r²SCAN gives Mn4Al (P21/m) a volume of 14.5 Å³ per atom.

r2SCAN+U gives Co2MnF6 (Cm) a density of 4.27 g/cm³.